Simulation summary

[HSEsol] IrPt (Pmma), same cell size and shape as CoPt: lowest optical phonon at the zone centre (negative if imaginary) = 87.72 cm⁻¹
[rSCAN] B2 YAl: computed band gap = 0.0 eV